compound	system	functional	remark	⁹¹Zr dipolar hyperfine term T (A∥ = a_iso + 2T) [MHz]
baddeleyite (ZrO2)	pair made of a Ta atom occupying a Zr lattice site and interstitial H (Ta_Zr–H_i), charge +1, spin 1/2, about C1 symmetry, nucleus: Zr with 7 O at 2.05 to 2.28 Å, 3.43 Å from the atom with the most spin	r2SCAN on HSE06 geometries	hardly checked against measurements for such a metal; this charge is never the stable one; the isotropic part lacks core polarization; in a test radical the isotropic part was over 25% off the all-electron value	-0.25